1. SnMgCu2Te4 in I-42m: HSE06 + SOC ratio of a-axis electrical conductivity to relaxation time at 600 K without doping 0.0038 ×10¹⁸ per Ω m s, ratio of a-axis electrical conductivity to relaxation time at 900 K without doping 0.079 ×10¹⁸ per Ω m s, intrinsic c-axis conductivity normalised by the relaxation time τ at 600 K 0.0033 ×10¹⁸ per Ω m s, intrinsic c-axis conductivity normalised by the relaxation time τ at 900 K 0.064 ×10¹⁸ per Ω m s
2. Mg2BaSe3 in Immm: r²SCAN+rVV10 ΔE_hull 34 meV/atom, cohesive energy of the solid 4.08 eV atom⁻¹, density 4.48 g cm⁻³
3. PdBa6Se5 in C2/m: r²SCAN+rVV10 rms vibrational amplitude of barium along a single axis at T = 0 K 0.041 Å, rms vibrational amplitude of palladium along a single axis at T = 0 K 0.051 Å, rms vibrational amplitude of selenium along a single axis at T = 0 K 0.047 Å
4. Zn2MgBaF8 in P-1, p-type transport: r²SCAN + SOC thermopower at room temperature for a doping level of 1e+18 cm⁻³ 739 μV/K, thermopower at room temperature for a doping level of 1e+19 cm⁻³ 541 μV/K, thermopower at room temperature for a doping level of 1e+20 cm⁻³ 346 μV/K, thermopower at room temperature for a doping level of 1e+21 cm⁻³ 169 μV/K
5. ZrLa6O12 in R-3: DFT (r2SCAN) (remark: has imaginary modes; without LO-TO splitting) highest optical phonon frequency at Γ 609 1/cm
6. BaIrIn2 in Cmcm: PBEsol + SOC transition temperature Tc calculated with μ* set to 0.10 0.57 K, transition temperature Tc calculated with μ* set to 0.16 0.10 K
7. Ag2SrBaAs2 in P-3m1: r²SCAN+rVV10 calculated smallest valence-to-conduction band separation at the same k-point 0.28 eV
8. Ru5Si3 in Pbam, at 300 K: DFT (r2SCAN) (remark: metallic, and in good metals electrons carry most of the heat; the lattice part leaves out scattering by electrons, so may be too high) electronic thermal conductivity κe at room temperature estimated using the Wiedemann-Franz law 9.7 W/(m K), phonon thermal conductivity (κph) 3.7 W/(m K), lattice thermal conductivity κ_pure of isotopically pure material 3.8 W/(m K), lattice contribution to the thermal conductivity with 100 nm grains 2.7 W/(m K), lattice thermal diffusivity αL 1.3 mm²/s, isochoric heat capacity Cv 2.89 MJ/(m³ K), heat-capacity-weighted anharmonic linewidth-to-frequency ratio in percent 3.0
9. Al4SrS7 in Pmn21: DFT (r2SCAN) total (electronic + ionic) dielectric constant 10.7
10. CuAgBa2S2F2 in P-4m2, CB electrons: r²SCAN + SOC thermopower at 600 K for a doping level of 1e+18 cm⁻³ -471 μV/K, thermopower at 600 K for a doping level of 1e+19 cm⁻³ -277 μV/K, thermopower at 600 K for a doping level of 1e+20 cm⁻³ -110 μV/K
11. Ag2AlF5 in Immm, holes: r²SCAN + SOC (remark: The holes are so heavy that they may hop rather than move in bands, which the calculation assumes) maximum S²σ/τ at room temperature 9.7 ×10¹⁰ W/(m K² s), maximum S²σ/τ at 600 K 15 ×10¹⁰ W/(m K² s), maximum S²σ/τ at 900 K 16 ×10¹⁰ W/(m K² s)
12. LaAs2P in Pm: DFT (r2SCAN) vibrational free energy F_vib at T = 50 K 30 meV/atom, vibrational free energy F_vib at T = 100 K 25 meV/atom, vibrational free energy F_vib at T = 200 K 5 meV/atom, vibrational free energy F_vib at T = 298 K -26 meV/atom, vibrational free energy F_vib at T = 600 K -165 meV/atom, vibrational free energy F_vib at T = 1000 K -408 meV/atom